Calculated properties

Compound, Theory, Remark, Work of separation W_sep [J/m^2]
Fm-3m Ag(111) on Fm-3m BaTe(100), r²SCAN+rVV10, this method failed a lab check: work of separation, 0.792